When intact adsorbed H2S on bare a-Al2O3 (surface concentration Γ = 0.90 nm⁻²) is calculated with r2SCAN on r2SCAN+rVV10 geometries (remark: one small patch, and a learned potential made the glass; at best metastable, as a reacted form is lower), the E_vac(with adsorbate) − E_vac(without adsorbate) is -0.53 eV. We ran r2SCAN on r2SCAN+rVV10 geometries on intact adsorbed InMe3 on silanol-terminated α-quartz SiO2(0001) slab (geminal SiOH: 9.7 nm⁻²) (surface concentration Γ = 0.70 nm⁻²) and found that its E_vac(with adsorbate) − E_vac(without adsorbate) is 0.01 eV. When reacted Cl2 (split into 2 × Cl (on Si)) on clean (100) surface of silicon with p(2×2) ordering of buckled dimers (surface concentration Γ = 0.85 nm⁻²) is calculated with r2SCAN on r2SCAN+rVV10 geometries (remark: other products may be lower), the E_vac(with adsorbate) − E_vac(without adsorbate) is 0.24 eV. When reacted H2S (split into SH (on Al) and H (on N)) on clean AlN(10-10) slab (surface concentration Γ = 1.08 nm⁻²) is calculated with r2SCAN on r2SCAN+rVV10 geometries (remark: other products may be lower), the E_vac(with adsorbate) − E_vac(without adsorbate) is 0.43 eV.